r²SCAN predicts that an O atom (bonded to 1 In, 1 Ga and 1 Zn; to 1 In, 1 Ga and 2 Zn without the defect; 2.91 Å from the defect) at an O vacancy holding two H (charge +2; as one H on metal and a hydroxyl; the missing O was bonded to 1 In and 2 Zn; nearest metals Zn at 1.9 Å, Zn at 2.0 Å, In at 2.1 Å, In at 3.3 Å and Ga at 3.4 Å) in amorphous In-Ga-Zn-O (In:Ga:Zn = 3:1:2) (remark: such values missed their lab check; a learned potential made the glass) has a ¹⁷O quadrupolar coupling constant C_Q of 4.46 MHz and an asymmetry parameter of the nuclear quadrupole interaction of 0.63.